At the HSE06 (relaxed in HSE06) level, an O vacancy in amorphous In-Ga-Zn oxide (In:Ga:Zn = 5:1:6) (162-atom sample no. 1) (remark: a learned potential made the glass; not checked against measurements; the RPA puts such levels lower in energy) shows a CTL (+2/0) depth from the CBM, most stable site at each charge of -0.57 eV.
According to HSE06 on r2SCAN geometries, an O atom (of a hydroxyl; neighbours Ga at 1.91 Å (which has 5 O), In at 2.27 Å (6 O), In at 2.57 Å (6 O); H at 0.982 Å; 0.98 Å from the defect) at interstitial H (charge +1; as a hydroxyl; nearest metals Ga at 2.4 Å, In at 2.5 Å, In at 2.7 Å, In at 2.9 Å and In at 3.0 Å) in am-InGaZnO4 (remark: such values missed their lab check; a learned potential made the glass; the sign means little, as η is near 1) has a ¹⁷O quadrupolar coupling constant C_Q of -4.97 MHz and a quadrupole asymmetry parameter η of 0.95.
At the RPBE on rescaled rev-vdW-DF2 geometries level, hafnium replacing one host atom in the outermost plane of the ruthenium (10-10) surface (remark: the same calculation in rev-vdW-DF2 missed its lab check on pure metals) shows a formation energy of substitutional Hf on the Ru site (referenced to the elemental solids) of -1.61 eV and a segregation energy ΔE_seg referenced to a like site 4.6 Å beneath the surface (negative values favour this site) of -0.94 eV.
According to r2SCAN+rVV10, AlN (wurtzite), La content 16.7% of cation sites (uniform switching path through layered-hexagonal, (0001) film, ε_biax = 0%, one quasirandom Al40La8N48 cell) (remark: this method missed its lab check; real films switch at far lower fields) has an intrinsic coercive field from the maximum slope of the switching path, forward of 42.7 MV/cm and a backward intrinsic coercive field (maximum-slope estimate from the switching path) of 41.1 MV/cm.
According to r2SCAN + transition-state theory with r2SCAN vibrations, ScAl [Pm-3m] (at stoichiometry) (remark: this method missed its lab check on diffusion in compounds; a lower path may exist) has an Arrhenius activation energy of the Al net-transport diffusion coefficient (not the tracer one) at 300 °C of 2.97 eV, a base-10 logarithm of the net-transport diffusion coefficient of aluminum, as distinct from its tracer value, in cm²/s at 100 °C of -39.6, a base-10 logarithm of the net-transport diffusion coefficient of aluminum, as distinct from its tracer value, in cm²/s at 300 °C of -25.7, a base-10 logarithm of the net-transport diffusion coefficient of aluminum, as distinct from its tracer value, in cm²/s at 400 °C of -21.8, a pre-exponential term D0 of Al diffusion (net transport, not tracer) of 3 cm²/s and a Va of D_Al (net-transport diffusivity, not tracer) of 1.16 atomic volumes.
At the transition-state theory on r2SCAN+rVV10 level, the etch step (*N)2(*NH)Si(OH) + HCl(g) → (*N)2(*NH)SiCl + H2O(g) (HCl replacing OH) on OH/NH-terminated β-Si3N4(0001) (6.0 OH/nm², 6.0 NH/nm²) (supercell cross-section 1.50 nm²) (remark: this method missed its lab check on barriers; a lower path may exist; the surface is metastable, as it has a lower form) shows a log10 of the forward rate per vacant site (s⁻¹) from the gas at a reactant partial pressure of 1 Torr and 25 °C of -25.0, a log10 of the forward rate per vacant site (s⁻¹) from the gas at a reactant partial pressure of 1 Torr and 250 °C of -13.2, a log10 of the forward rate per vacant site (s⁻¹) from the gas at a reactant partial pressure of 1 Torr and 600 °C of -6.9, a log10 of the elementary-step rate constant in s⁻¹ from the adsorbed state at T = 25 °C of -20.7, a log10 of the elementary-step rate constant in s⁻¹ from the adsorbed state at T = 250 °C of -6.5 and a log10 of the elementary-step rate constant in s⁻¹ from the adsorbed state at T = 600 °C of 1.0.
According to ωB97X-D3(BJ), the reactant complex of the gas-phase reaction HfI4 + cyclo[NHSiH2NHSiH2] → Hf(cyclo[NSiH2NHSiH2])I3 + HI (singlet; second reactant: a molecular model of a silazane ring of two Si; surface modeled: silicon nitride) has a distance between the H and I atoms that become bonded in the reaction of 3.18 angstrom and a Mayer bond order for the hydrogen–iodine bond established in the course of the reaction of 0.00.
At the r2SCAN on r2SCAN+rVV10 geometries level, a surface Hf atom (bonded to 5 F and O, and to O of the adsorbate; 0.8 Å below the adsorbate-free surface's top heavy atom) beside intact adsorbed acetylacetone (enol) on fluorinated monoclinic HfO2(-111), with 18.3 F per nm² (coverage 0.76 per nm²) (remark: the surface is metastable, as it has a lower form; a bond of the surface opens) shows a Bader atomic charge q(Hf) in the electronic ground state of 2.80 e and a Bader atomic charge q(Hf) in the core-hole final state, hole charge counted of 2.97 e.
According to scalar-relativistic PBE0, the isolated neutral Nb–Lu diatomic system (lowest state found, referenced to the free atoms) (remark: not checked against measurements) has a V(r = 0.35 Å) of 9784.2 eV, a V(r = 0.4 Å) of 6700.2 eV, a V(r = 0.45 Å) of 4709.3 eV, a V(r = 0.5 Å) of 3330.2 eV, a V(r = 0.6 Å) of 1731.2 eV and a V(r = 0.7 Å) of 976.4 eV.
At the DD-r2SCAN level, a tantalum-for-zirconium substitution in baddeleyite (ZrO2) (lowest-energy configuration for each charge state) (remark: not checked against measurements) shows a defect relaxation volume in charge state +1 at EF = E_VBM of -5.1 Å³, a charge-state +1 relaxation volume, Fermi level pinned to the conduction band edge of -4.8 Å³, a dΔE_f/dε for (001) in-plane biaxial strain (positive in tension), q = +1, εF = 0 at the VBM of 111 meV/% and a formation energy change per unit tensile strain under [100] uniaxial stress, q = +1, EF at the valence band maximum of 65 meV/%.
At the HSE06 + transition-state theory with a kT/h prefactor level, an N vacancy near the interface of pseudomorphic Al0.25Ga0.75N on GaN(0001) (1.0 Å into the Al0.25Ga0.75N from interface 1, the Ga face, (0001), of GaN against Al0.25Ga0.75N, total charge +2, reaction: H in the N vacancy → the vacancy + H on a nearby anion) (remark: one path at one site in one model; not checked against measurements) shows a log10 of the ZPE-corrected forward rate constant in s⁻¹ at 125 °C of -17.4 and a log10 of the ZPE-corrected forward rate constant in s⁻¹ at 400 °C of -4.8.
At the r2SCAN on r2SCAN+rVV10 geometries level, a surface C atom (bonded to 3 H, and to O of the adsorbate; 2.7 Å above the adsorbate-free surface's top heavy atom) beside reacted RuO4 (turned into CH3O4Ru (with CH3 from the slab, on Si)) on amorphous SiO2 with a surface Si-CH3 density of 4.1 nm⁻² (adsorption density 0.69 nm⁻²) (remark: one small patch, and a learned potential made the glass; other products may be lower) shows a Bader atomic charge q(C) in the electronic ground state of 0.48 e and a Bader atomic charge q(C) in the core-hole final state, hole charge counted of -0.58 e.
According to r2SCAN+rVV10//rev-vdW-DF2, cyclo[CH(SiH2)CHCHCHCH]* → cyclo[CH(SiH)CHCHCHCH]* + H* on the Si-terminated (110) surface of Mo3Si (remark: not checked against measurements) has a surface reaction energy ΔE, each adsorbate in its own cell of 0.32 eV.
According to r2SCAN+rVV10, perovskite CaTiO3 ((110) film at -2% biaxial strain, space group Pnma) (remark: not checked against measurements) has an effective coordination number (ECN) of titanium of 6, a maximum Ti displacement from the ideal position of 0.00 angstrom and a maximum O displacement from the ideal position of 0.45 angstrom.
At the r2SCAN+rVV10 level, Pt on Pd's site in free-standing monolayer PdSe2 (pentagonal) shows a charge state with the lowest formation energy at midgap EF of 0.00 e.
At the rev-vdW-DF2 level, the band of the Si-Cl stretch of Cl bonded to Si (mixed with the motion of the slab's own bonds; one mode per cell) at the reacting site before the step Cl* + H* → HCl(g) (at neighbouring atoms of two dimers in one row (Si-Cl and Ge-H)) on otherwise clean Si(001)-2×1 (2.4 nm² cell) shows a harmonic vibrational wavenumber ν̃ of 497 1/cm.